Calculated properties

According to optB86b-vdW, a 2D form of Ni2SeS3 has an electron affinity (EA) of 5.27 eV. At the v2-sregTM level, a (100) surface slab of scandium indium nitride ScIn4N5 (slab thickness ca. 7 Å, Miller indices {310} in the underlying cubic lattice, Y substitution at the outermost In positions) shows a computed energy band gap of 0.46 eV. According to r²SCAN+rVV10, the Nb_{Ni} defect in wolframite-type NiMoO4 (1-in-4 replacement) (remark: not the ground state; doubtful: it includes the strain energy of another functional's geometry) has a ΔE_sub of -3.04 eV. At the DFT-PBEsol level, the Mg-La-Ag compound MgLaAg (P-62m, hexagonal) shows a density of states N(E) averaged over approximately EF ± 0.4 eV of 0.952 states/eV per atom. Experimentally, undoped TiO2 (anatase, I41/amd) has a band gap of 3.2 eV (bulk). According to GW (G₀W₀@r²SCAN), Pd substituting for Ti in anatase TiO2 (I41/amd) (5.56% Pd) has a computed width of the largest electronic gap close to EF of 3.235 eV and a computed gap between the highest occupied and lowest unoccupied levels of 3.235 eV. According to TM, Ag2CdGeSe2Te2 (C2) has a computed gap between the highest occupied and lowest unoccupied levels of 0.150 eV. According to HISS, a (100) surface slab of barium zinc titanium selenide BaZnTiSe4 (film thickness ~12 Å, plane indexed on the ordered lattice, S replacing the outermost Se atoms) has an IP of 6.61 eV. At the DFT-r2SCAN level, Ti2Nb2CN3(0 1 0) surface (C2/m, monoclinic) (t_film = 7.6 Å) shows a vacuum work function of 3.23 eV. At the EAM (force field) level, the Zr-Ta-Co-Ni compound ZrTa7Co2Ni2 (Cmm2, orthorhombic) shows a V/N of 15.9 Å³ per atom. According to HSE12s, a (0 0 1)-oriented surface of Fe-Pt compound FePt2 (I4/mmm, tetragonal) (t_film = 5.7 Å) (remark: doubtful) has a vacuum work function of 5.17 eV. According to DFT-r2SCAN, a (0 0 1)-oriented surface of Au-In compound AuIn (Cmcm, orthorhombic) (t_film = 8.5 Å) has a density of states N(E) averaged over approximately EF ± 0.2 eV of 0.423 states/eV per atom. At the r²SCAN+rVV10 level, the (110) surface of Mg2NiCu (Fm-3m) (4.3 Å film) shows a density of states N(E) averaged over approximately EF ± 0.2 eV of 0.542 states/eV per atom. According to DFT-PBEsol, the strontium tin titanium oxide Sr2SnTiO6 (Fm-3m, cubic) has a V/N of 12.6 Å³ per atom. At the PET-OMat-S (machine-learned potential) level, the Ag_{Mn} defect (12-fold site) in antiperovskite Mn4N (1-in-32 replacement) shows a ΔE_sub of 0.53 eV. At the r²SCAN+SOC level, the B_{C} defect in hafnium tantalum aluminum carbide HfTa2AlC2 (P6_3/mmc, hexagonal) (1-in-16 replacement) (remark: doubtful: it includes the strain energy of another functional's geometry) shows a ΔE_sub of 0.65 eV. According to v2-sregTM, BaSr2Ca3 (P4/mmm) has a density of states N(E) averaged over approximately EF ± 0.2 eV of 1.544 states/eV per atom. According to DFT-HSE06, Si substituting for Se (site 1 of 3) in HfSe3 (P21/m) (2.78% Si) has a computed gap between the highest occupied and lowest unoccupied levels of 0.000 eV. At the HISS level, a (10-10)-oriented surface of Sc-Ru-Al-Sn compound Sc3RuAl3Sn2 (P-62m, hexagonal) (t_film = 18.0 Å) (remark: doubtful: it includes the strain energy of another functional's geometry) shows an E_surf of 1.22 J m-2. At the DFT-PBEsol level, the Pb_{Au} defect in purple plague (AuAl2) (Fm-3m, cubic) (1-in-16 replacement) (remark: doubtful) shows a ΔE_sub of 2.26 eV. At the DFT-HSE06 level, the In_{Ca} defect in a sheet of calcium thallium bromide CaTlBr3 (1-in-6 replacement) shows an electron affinity (EA) of 4.14 eV. According to DFT-PBEsol, a (10-10) film of Mn2Fe3Al4 (about 14 Å thick (on the ordered crystal's own axes)) has a lattice parameter along the a axis of 4.075 Å, a cell length b of 7.405 Å, a mean nearest-neighbour (NN) spacing of 2.390 Å and an out-of-plane distance between the outermost atoms of 12.99 Å. Experiment gives SnO (P4/nmm) an electron affinity of 3.8 eV (printed film about 4 nm thick, UPS). At the DFT-PBEsol level, a (0 1 0)-oriented surface of tin oxide SnO (P2_12_12_1, orthorhombic) (t_film = 10.9 Å) shows an electron affinity (EA) of 3.80 eV. At the SevenNet-0 (machine-learned potential) level, the Ca-Zn-In-Ga compound Ca3Zn9In2Ga (Fmm2, orthorhombic) (remark: doubtful: the cell and its end members may not have kept one structure) shows an enthalpy of mixing ΔH_mix from the I4mm end members CaZn3Ga and CaZn3In of 0.887 meV per atom. At the MACE-MPA-0 (machine-learned potential) level, a (11-20)-oriented surface of manganese rhodium germanide Mn2Rh3Ge (P-3m1, trigonal) (t_film = 8.5 Å) shows an E_surf of 1.69 J m-2. At the SevenNet-0 (machine-learned potential) level, a (11-20)-oriented surface of indium aluminum nitride InAl3N4 (R3m, rhombohedral) (t_film = 4.8 Å) shows an E_surf of 1.64 J m-2. According to PET-MAD-S 1.6 (machine-learned potential), Y3Sc3SiSe3S2 (P1) has a Debye temperature ΘD from the average sound velocity of 385.2 K. At the DFT-HSE06 level, BaCoTe2O8(1 0 0) surface (C2/m, monoclinic) (t_film = 12.7 Å) shows a maximum spin magnetic moment on a single atom of 2.679 μ_B. At the DFT-r2SCAN level, Sr2SbBr(1 0 1) surface (I4_1/amd, tetragonal) (t_film = 11.6 Å) shows an E_surf of 0.41 J m-2. At the DFT-HSE06 level, the Nb_{Ti} defect in a sheet of titanium sulfide TiS2 (1-in-12 replacement) shows a vacuum work function of 5.52 eV. At the DFT-PBEsol level, Zn substituting for Si in Cu5Si (Cm) (1 in 6) shows a density of states N(E) averaged over approximately EF ± 0.4 eV of 0.293 states/eV per atom. According to DFT-HSE06, the Na_{Sn} defect in K2NiF4-type Ba2SnO4 (1-in-5 replacement) has a computed width of the largest electronic gap close to EF of 2.916 eV, a computed gap between the highest occupied and lowest unoccupied levels of 0.000 eV and a net spin magnetisation per cell of 3 μ_B. At the DFT-PBEsol level, the rubidium potassium niobium oxide RbK2Nb3O9 (P3m1, trigonal) shows a CBM effective mass of 0.73 m₀.